{"formula": "gaseous LaMe2", "case": "name: dimethyllanthanum", "xc": "ωB97M-V//ωB97X-D3(BJ)", "change in cation energy upon geometry optimization from the neutral structure [eV]": -0.14, "anion relaxation energy (E_relaxed − E_neutral geometry) [eV]": 0.00}
{"formula": "cluster of 6 Zn atoms on W(110)", "case": "non-reacted adsorption configuration", "xc": "DFT (PBEsol)", "remark": "the same calculation in r2SCAN+rVV10 missed its lab check; a larger cell may hold a lower, longer shape", "energy of the heaped or upright form less the flat-lying form [eV]": 1.09}
{"formula": "a rearranged form of hydroxylated hexagonal La2O3(0001), with OH, after adsorbing 3.3 HCl per nm²", "case": "1.20 nm² cell", "xc": "r2SCAN+rVV10", "remark": "a rebuilt layer, which a real surface needn't reach", "q_Cl from Bader charge analysis, averaged over added Cl with 2 La in the first coordination shell [e]": -0.77, "d(Cl-La), mean for added Cl bonded to 2 La [angstrom]": 2.970}
{"formula": "hydroxylated m-HfO2(-111) with 2.3 terminal and 2.3 bridging OH groups per nm²", "case": "band of the bend of OH bonded to two Hf (the lower in wavenumber of 2 such; 3 modes per cell) at the reacting site before the step O-H* + HfI4 → O-HfI3* + HI, A_cell = 1.3 nm²", "xc": "DFT (PBEsol)", "remark": "not checked against measurements; rough, from few k-points", "absolute IR intensity A per cell (E ∥ surface, both directions summed) [km/mol]": 470}
{"formula": "Au-doped Σ9 (221)[1-10] symmetric tilt grain boundary of fcc Cu", "case": "Γ = 1/0.77 atoms/nm²", "xc": "DFT (PBEsol)", "remark": "only its sign in r2SCAN was checked against measurements", "Δ(2γ_int) per solute atom in the Rice-Wang model, solute in the as-cleaved position (negative = embrittling) [eV]": -0.29}
{"formula": "pseudomorphic Ti film on Ir(111)", "case": "3 ML", "xc": "r2SCAN+rVV10", "Φ [eV]": 4.45, "minimum first-layer–substrate Ir distance [angstrom]": 2.70, "absolute value of the Hirshfeld-projected spin moment per atom, top layer [Bohr magnetons]": 0.97, "Ed − EF of the surface layer [eV]": 1.35}
{"formula": "P42/nmc ZrO2 containing 12.5 cation% Y, 6.25 cation% Ti and compensating vacancies on 3.12% of O sites", "case": "cell and ions relaxed to zero stress, single Zr26Y4Ti2O62 SQS cell", "xc": "HSE06 on r2SCAN+rVV10 geometries", "remark": "not checked against measurements", "theoretical band gap (counting any defect levels) [eV]": 5.01}
{"formula": "H interstitial in amorphous In-Ga-Zn-O (In:Ga:Zn = 1:3:6)", "case": "q = +1, hydroxyl with O–Ga = 1.93 Å and O–Zn = 2.09 Å, next O at 2.6 Å from H", "xc": "r2SCAN meta-GGA", "remark": "a learned potential made the glass; this method's wavenumbers just missed their lab check", "O-H stretching mode frequency (harmonic) [cm⁻¹]": 3678, "length of the O–H bond [angstrom]": 0.971, "Bader charge of the hydrogen atom [e]": 0.59}